{"formula": "Ga DB backed by three N atoms near the interface of SiO₂ with the polar faces of GaN", "case": "0.7 Å into the GaN from interface 1, the Ga face, (0001), of GaN against SiO2, total charge 0, reaction: Ga• + H2S → Ga-SH + H", "xc": "r2SCAN + harmonic transition-state theory", "remark": "one path at one site in one model; a route with other bond changes is lower; the released atom ends up bonded, not free; more than one step, with one saddle converged; only H's modes are counted, with one too many at the saddle; no tunnelling; not checked against measurements", "kinetic isotope effect on the forward rate, hydrogen over deuterium (at 125 °C)": 1.0, "kinetic isotope effect on the forward rate, hydrogen over deuterium (at 400 °C)": 1.0, "kinetic isotope effect on the reverse rate, hydrogen over deuterium (at 125 °C)": 2.4, "kinetic isotope effect on the reverse rate, hydrogen over deuterium (at 400 °C)": 1.5}
{"formula": "O vacancy near the interface of orthorhombic HfO₂(100) on amorphous SiO₂", "case": "1.9 Å into the amorphous SiO2 from interface 1, total charge 0, reaction: Si-Si + H2O → Si-OH + H-Si", "xc": "r2SCAN + harmonic transition-state theory", "remark": "one path at one site in one model; the bonds that change differ from those named; only H's modes are counted; no tunnelling; not checked against measurements", "kinetic isotope effect on the forward rate, hydrogen over deuterium (at 125 °C)": 3.6, "kinetic isotope effect on the forward rate, hydrogen over deuterium (at 400 °C)": 2.3, "kinetic isotope effect on the reverse rate, hydrogen over deuterium (at 125 °C)": 2.0, "kinetic isotope effect on the reverse rate, hydrogen over deuterium (at 400 °C)": 1.7}